{"formula": "gas-phase reaction SnHCl3 → SnHCl2 + Cl", "xc": "ωB97M(2)//PBE0-D3(BJ)", "bond dissociation enthalpy at 298 K [kJ/mol]": 368.9}
{"formula": "gas-phase reaction Sb(SMe)3 → Sb(SMe)2 + SMe", "xc": "PBE0-D3(BJ)", "remark": "not checked against measurements", "bond dissociation enthalpy at 298 K [kJ/mol]": 236.3, "reaction entropy at 298 K and 1 bar [J/(mol K)]": 162}